DFT results

Crystal & Symmetry & Case & Method & Computed E_g [eV] \\
\hline
In5AlN3As3 & P3m1, no. 156 & lattice fixed to that of In5AlN3P3 & DFT-HSE06 & 0.00 \\